First-principles data

Compound, Space group, Case, Functional, ω at 50% κph accumulation [cm^-1], ω at 90% κph accumulation [cm^-1]
SrP₈N₁₄, "Cmcm, No. 63", temp. 600 K, r2SCAN meta-GGA, 174, 432
AgScSnS4, Imma, at 600 K, r2SCAN meta-GGA, 33, 165
MgPtSc₂O₆, "R3̄, No. 148", temp. 600 K, r2SCAN meta-GGA, 80, 254
chalcopyrite CuAlSe2, I-42d, at 600 K, r2SCAN meta-GGA, 30, 73
BaSeS2, P-421m, at 300 K, r²SCAN+rVV10, 42, 85
quartz-type AlAsO₄, -, temp. 300 K, r2SCAN meta-GGA, 55, 195
Cd4Te3Se, Pmm2, at 300 K, r²SCAN+rVV10, 22, 57
Y4N2SeS2, C2/m, at 300 K, r2SCAN meta-GGA, 65, 158
LaCuTe2, P21/c, at 300 K, r²SCAN+rVV10, 29, 73
YVSe₄, "P1̄, No. 2", temp. 300 K, r²SCAN+rVV10, 25, 76
CuCoCrO₄, "P4₁22, No. 91", temp. 600 K, r²SCAN+U, 63, 302
Ba5Os3O15Cl, P63cm, at 600 K, r2SCAN meta-GGA, 31, 177
AgBiIn4S8, R3m, at 300 K, r2SCAN meta-GGA, 25, 98
CuNb(PO₄)₂, "P2₁/m, No. 11", temp. 300 K, r2SCAN meta-GGA, 54, 198
Cu₃MoS₄, "P4̄3m, No. 215", temp. 600 K, r2SCAN meta-GGA, 37, 80
Na4Al3Ge3O12Cl, P-43n, at 600 K, r2SCAN meta-GGA, 38, 100
SnP₂O₇, "P2₁/c, No. 14", temp. 300 K, r2SCAN meta-GGA, 72, 270
GeTeSe, "P1, No. 1", temp. 300 K, r²SCAN+rVV10, 38, 83
filled skutterudite ThRu₄P₁₂, -, temp. 300 K, r2SCAN meta-GGA, 119, 230
cubic perovskite BaRuO3, Pm-3m, at 600 K, r2SCAN meta-GGA, 91, 283
MnV₃O₈, "Cm, No. 8", temp. 300 K, r²SCAN+U, 68, 239
MgCrN₂, "P6₃/mmc, No. 194", temp. 300 K, r2SCAN meta-GGA, 188, 345
CaMg₂N₂, "P3̄m1, No. 164", temp. 300 K, r2SCAN meta-GGA, 134, 324
RuPS, "P2₁/c, No. 14", temp. 300 K, r2SCAN meta-GGA, 110, 210